interstitial hydrogen near the interface between SiO2 and Si(110), 5.2 Å into the amorphous SiO2 from interface 2, bonded to 1 O at charge +1, bonded to 1 Si at charge -1
functional: HISS
remark: one site in one model; shallow levels aren't counted
equilibrium charge state at E_F = E_VBM of Si: 1 e
stable charge state at the Si CBM: -1 e